DFT results

SrLaRu2Ge2 [P4mm], neutral V_{Sr} center, 24 atoms/cell / DFT-LDA / DOS near E_F (about ±0.4 eV) 0.566 states/eV per atom
CsMnF4 [P4/n] / HSE06 hybrid DFT / lattice parameter a 8.042 angstrom / lattice parameter c 6.409 angstrom [observed: a = 7.944 Å (tetragonal, 298 K, X-ray diffraction)]
fluorite-type PtSn2 [Fm-3m], Ru_{Pt} center, 1 of 8 replaced / r2SCAN+SOC (remark: doubtful) / DOS near E_F (about ±0.4 eV) 0.282 states/eV per atom
PdAl2 [Fm-3m], Li_{Pd} center, 1 of 8 replaced / HSE06 hybrid DFT / DOS near E_F (about ±0.4 eV) 0.338 states/eV per atom
Hf4Zr3C7 [R3m] / WC / DOS near E_F (about ±0.4 eV) 0.156 states/eV per atom
Ca2MnSbO6 [C2/m], neutral V_{Sb} center, 40 atoms/cell / r2SCAN meta-GGA (remark: not the ground state) / total magnetization of the cell 11 Bohr magnetons / largest local magnetic moment (spin contribution) 2.552 Bohr magnetons
CaTiO3 [Imma], neutral Ti vacancy, 40-atom cell, from the pure elements / SCAN+rVV10 (remark: doubtful: it includes the strain energy of another functional's geometry) / defect formation enthalpy ΔH_f 16.50 eV
Y3Cu8Ga [Cm], Ag_{Cu} center (site 2 of 4), 1 of 24 replaced / r2SCAN+SOC / DOS near E_F (about ±0.4 eV) 0.510 states/eV per atom
Ta2NbW2Mo4 [C2/m] / PET-OMat-S (machine-learned potential) / bulk elastic modulus 240 GPa
TiWSi4(1 0 0) surface [C2/m], 13.6 Å thin film / r2SCAN meta-GGA / vacuum work function 4.57 eV
BiAlO3, film, in (100) orientation,, film thickness ~8 Å, plane indexed on the ordered lattice, Sc replacing the outermost Bi atoms / DFT (PBEsol) / mean nearest-neighbor separation 1.948 angstrom / thickness d from the bottommost to the topmost atom 7.151 angstrom / distance from a substituent to the closest unsubstituted atom of the slab 2.040 angstrom
Pt7Cu5 [P4mm], Ag_{Cu} center (site 3 of 5), dopant: Ag, 5% / r2SCAN+SOC (remark: doubtful) / DOS near E_F (about ±0.4 eV) 0.932 states/eV per atom
Cr3Au5 [Cmmm] / PBEsol+DMFT (remark: not the ground state) / maximum PM-phase persistent d-shell moment 4.494 Bohr magnetons / largest instantaneous d-shell magnetic moment 4.556 Bohr magnetons
Ga4BAs4Sb [R3m], neutral Sb_{As} center (site 3 of 4), 40 atoms/cell / r2SCAN meta-GGA / mean outward NN displacement Δr around the defect 0.116 angstrom / largest displacement of a host atom 0.133 angstrom
LaYAuSi3 [Fmmm], neutral Si_{Au} center, 24-atom cell, chemical potentials of the pure elements / DFT (PBEsol) (remark: doubtful) / defect formation enthalpy ΔH_f 1.09 eV
Sr3IrN3(0001) surface [P6_3/m], 13.1 Å thin film / DFT-LDA (remark: doubtful: the gap is so narrow that the bands may be crossed or inverted) / computed direct band gap 0.050 eV
Mn2Bi3(10-11) surface [R-3c], 8.5 Å thin film / r2SCAN meta-GGA / magnetization M 1.56 μ_B/atom
SbAt3 [R-3], sheet, 1 layer / v2-sregTM / conduction band minimum below the vacuum level 4.05 eV
NbS2, freestanding sheet / DFT-LDA / DOS near E_F (about ±0.4 eV) 0.501 states/eV per atom
CaIrP, film, in (100) orientation,, film thickness ~8 Å, plane indexed on the ordered lattice, Ba replacing the outermost Ca atoms / r2SCAN meta-GGA / DOS near E_F (about ±0.2 eV) 0.412 states/eV per atom / spin polarization near the Fermi level 5.33 % / largest local magnetic moment (spin contribution) 0.033 Bohr magnetons
SnZnSeTe, neutral V_{Zn} center in a sheet, 36 atoms/cell / HISS (remark: doubtful) / conduction band minimum below the vacuum level 6.19 eV
MgOsO4(0 1 0) surface [Cmmm], 6.5 Å thin film / DFT (PBEsol) / computed band gap E_g 0.00 eV
Co4Al3Ge [Pmmm], Rh_{Co} center (next to 8 Al), 1 of 16 replaced / r2SCAN meta-GGA / substitutional energy -1.07 eV
MnSb2 [Pa-3] / SevenNet-0 (machine-learned potential) / volume 21.3 Å^3/atom
Ba2SrBi2 [P-3m1] / GW (G0W0@r2SCAN) / computed band gap E_g 0.79 eV
W8Ru [I4/mmm] / HSE06 hybrid DFT (remark: doubtful: it includes the strain energy of another functional's geometry) / formation energy per atom 0.10 eV atom⁻¹
Y5AuCu4 [P4/mmm], (110) surface, 9.8 Å film / r2SCAN meta-GGA / vacuum work function 3.25 eV
Gd6MoO12 [R-3] / DFT (PBEsol) / bulk elastic modulus 148 GPa
Sr2PdAl [R3m], neutral Al_{Pd} center, 28 atoms/cell / DFT-LDA (remark: doubtful) / DOS near E_F (about ±0.4 eV) 0.746 states/eV per atom
Pd3AuSn [C2/c] / DFT (PBEsol) / formation energy per atom -0.39 eV atom⁻¹
Ta6Ru7 [R-3m], neutral Ta vacancy (16-fold site), 52-atom cell, Ta-rich / SCAN+rVV10 (remark: doubtful: it includes the strain energy of another functional's geometry) / defect formation enthalpy ΔH_f 2.74 eV
InAu2Sb(1 1 0) surface [P4/mmm], 5.6 Å thin film / MS-B86bl / computed band gap E_g 0.00 eV